Simulation summary

Q: What does AM05 give for W3V2O12 (Pbcn)?
A: The magnetic moment per atom is 0.24 μ_B/atom.

Task: estimate the DFT (PBEsol) result for Sn2Te2Se (Cmc21) (-2.25% uniaxial strain along [100]).
Answer: V/N 28.9 Å³/atom

Task: estimate the GFN1-xTB (tight binding) result for Ga3BP4 (I-42m) (ordered variant in I-42m).
Answer: Hill shear modulus 46.12 GPa, Young's modulus E in the Hill approximation 116.3 GPa, highest phonon frequency at q = 0 for the cell used in the calculation 511.3 cm-1, energy per atom referenced to the P-4m2 atomic arrangement -34.83 meV/atom, ν (Hill average) 0.261 and Vickers hardness H_V from an empirical formula 6.965 GPa

Q: What does r2SCAN+SOC give for Ag2SrSeTe (P3m1) (biaxial ε_∥ = +1.5%, (10-10) plane)?
A: The calculated band gap is 0.57 eV.